Within PBEsol, Pt10Cd2AsP (space group I4/mmm) (remark: doubtful: it includes the strain energy of another functional's geometry) is found to have an energy of mixing ΔE_mix (reference states: Pt5CdAs and Pt5CdP, both in space group P4/mmm) of 5.717 meV per atom.